First-principles data

KNa2BP2 in I4/mmm
functional: DFT (r2SCAN)
ε_∞ (r2SCAN): 4.23

SrTi(BO3)2 in R-3, rhombohedral
functional: hybrid DFT (HSE06)
remark: without LO-TO splitting
highest optical phonon frequency at Γ: 1250 cm⁻¹

SrCu2Ge2 in I4/mmm, tetragonal
functional: DFT (r2SCAN)
ħω_p (r²SCAN): 5.83 eV
r2SCAN resistivity of a square wire of width 8 nm at 300 K: 18.1 μΩ·cm
ρ_ph(77 K) from Ziman's formula with r2SCAN: 1.93 μΩ·cm
phonon-limited (1/ρ)(dρ/dT) at T = 300 K from r2SCAN: 0.36 % per K
Drude momentum relaxation time at T = 300 K calculated with r²SCAN: 12.9 fs
ratio of the largest to the smallest principal resistivity calculated with r2SCAN: 1.74

Pb4OSe3 in P2_1/m, monoclinic
functional: r²SCAN+rVV10
heat of formation: -0.77 eV per atom

Th2PON in P3m1, trigonal
functional: a calculation of effective masses (r²SCAN on HSE06's structure, without spin-orbit coupling)
smallest principal effective mass of holes: 1.17 m₀
effective hole mass m_h* along the direction of largest mass: 1.64 m₀
separation ΔE between the top valence band and the next lower band at the hole band edge: 0.00 eV
minimum energy separation to the next conduction band for states near the CBM: 1.35 eV
smallest energy separation to the next band among states near the valence band maximum: 0.00 eV

LiCoTiO4 in Imma, orthorhombic, start: r²SCAN
functional: GW (G0W0 from r²SCAN)
calculated band-gap energy: 2.40 eV

KRa2LaO4 in Cmmm, orthorhombic
functional: DFT (r2SCAN)
static k value: 39.5

LiInCl4 in P2/c, monoclinic
functional: r²SCAN+rVV10
frequency of the highest optical mode at q = 0 neglecting LO–TO splitting: 316 cm⁻¹
Raman shift of the strongest line from 120 to 400 cm⁻¹: 305 cm⁻¹
Raman efficiency of the most intense line between 120 and 400 cm⁻¹: 252.2 10⁻⁹ per cm and steradian
combined scattering efficiency of all Raman peaks from 120 to 400 cm⁻¹ (longitudinal optical phonons omitted): 529.3 10⁻⁹ per cm and steradian
peak area of the strongest Raman mode in the 120–400 cm⁻¹ region normalized to the area of the entire spectrum: 42 %

V4WO13 in Pm, monoclinic
functional: DFT (r2SCAN)
volume per atom: 12.8 Å³ per atom

Na2SrHgSb2 in Pmc2_1, orthorhombic, element: Hg
functional: PBEsol, harmonic
lowest Γ-point optical phonon frequency (PBEsol, negative if imaginary): 35 cm⁻¹
ω_max(Γ) (PBEsol, no NAC): 189 cm⁻¹
PBEsol-calculated frequency of the lowest-lying cell-doubling phonon (negative for an unstable mode): 14 cm⁻¹
GGA-PBEsol frequency of the leading phonon instability (negative, 0 if absent): 0 cm⁻¹
highest phonon frequency calculated with PBEsol: 196 cm⁻¹
centroid of the PBEsol phonon density of states: 101 cm⁻¹

Y3ScO6 in Ia-3, cubic
functional: DFT (r2SCAN)
high-frequency dielectric constant: 3.88
minimum optical phonon frequency at q = 0: 125 cm⁻¹
ω_max(Γ) with LO–TO splitting: 635 cm⁻¹
mean infrared-active phonon frequency: 298 cm⁻¹

Sr2Pd2In in C2/c, monoclinic
functional: DFT (r2SCAN)
width of the hyperbolic energy window: 0.00 eV
CIE 1976 a,b chroma: 10
L* colour parameter: 81
CIE a*: 0.00
b*: 10
lowest plasma energy ħω_p over all polarisations: 2.03 eV